Simulation summary

We ran r²SCAN on Ba₂MgCdPt₄In₂ [C222] and found that its density of states within about 0.4 eV of the Fermi level is 0.461 states/eV per atom, its shear modulus (Hill average) is 22.26 GPa, its Young's modulus (Hill average) is 61.08 GPa, its highest zone-centre vibration of the computed cell is 245.2 cm⁻¹, its energy of mixing from BaMgPt2In and BaCdPt2In in the I-4m2 structure is -2.772 meV/atom and its Poisson's ratio (Hill average) is 0.372. When NiZn₂Si [I4̄m2] (in the NiCu₂Si lattice) is calculated with vdW-DF-cx, the net magnetic moment is 0.0 μB/atom. We ran GGA-PBEsol on Hf₂TaInC [P4/mmm] and found that its bulk modulus is 169 GPa. We ran GGA-PBEsol on MgGa₂HfO₆ [R3] and found that its volume is 11 Å³/atom.